At the Boltzmann equation in PET-OMat, on a structure that the potential relaxed and DFT didn't, with Br's mass set to 35.5 level, SmThN2Br (P3m1, #156) (temperature: 300, mass of: Br, mass: 35.5) shows an orientationally averaged κ_ph at T = 300 K from the BTE with a machine-learned force field and an artificial mass for one element of 7.37 W m⁻¹ K⁻¹, a maximum directional κ_lat at T = 300 K from the phonon BTE with an ML potential and an artificial mass for one element of 10.36 W m⁻¹ K⁻¹, a Boltzmann-transport lattice thermal conductivity κ_l along the poorest-conducting direction at 300 K from a machine-learned force field after mass substitution on one element of 1.40 W m⁻¹ K⁻¹, a MLIP-BTE phonon thermal conductivity anisotropy factor (highest/lowest direction) at 300 K with one element's atomic mass modified of 7.41, a MLIP-BTE mean phonon thermal conductivity κ_ph at 300 K with no isotopic disorder and the atomic mass of one element replaced of 7.48 W m⁻¹ K⁻¹ and an average fractional linewidth Γ/ω at T = 300 K from the ML-potential phonon BTE with a fictitious mass for one atomic species of 1.5 %.